Simulation summary

* H-terminated Si(110) (one H per surface Si) after addition of 0.8 HCl per nm², recoil ejection of SiH2 from the surface, kick along the outward normal to the group SiH2 as a whole, which has 2 Si-Si bonds to the surface and whose Si lies 1.36 Å below the highest atom, 1.25 nm² cell at 0 K: r²SCAN molecular dynamics (remark: not checked against measurements) est. post-escape outward K.E. of SiH2 (recoil energy 6.883 eV) 0.09 eV, est. post-escape outward K.E. of SiH2 (recoil energy 7.723 eV) 1.31 eV